Calculated properties

Q: What does r²SCAN give for the (210) surface of KVMoO6 (Pnma)?
A: The surface energy is 0.36 J/m².

Task: estimate the r2SCAN+rVV10 result for La2Te2S(011) surface (#36).
Answer: surface energy 0.69 J/m²